DFT results

crystal; system; theory; remark; result
elemental silicon (Si); Cl–C complex (Cl_i–C_Si), charge -1, Cs but nearly C3v symmetry, atom: the defect's Cl, with 1 Si and 1 C as neighbours; r2SCAN; -; bond angle θ(Si-Cl-C) 177 °
surface-fluorinated β-Ga2O3(010), 11.6 F nm⁻²; ligand transfer F* + Hacac → acac* + HF, which hands acac to a top Ga atom (originally bonded to 3 F and 2 O), surface area of 1.37 nm² per cell; RPBE//r2SCAN+rVV10; "r2SCAN+rVV10 missed its lab check on barriers; a lower path may exist; the saddle may be that of another motion; the surface is metastable, as it has a lower form"; "activation barrier relative to the adsorbed state 0.94 eV; transition state energy with respect to the separated reactants 0.49 eV; reverse barrier height referenced to the adsorbed products 0.43 eV; overall barrier including desorption (largest rise from any state to a later one) 0.94 eV"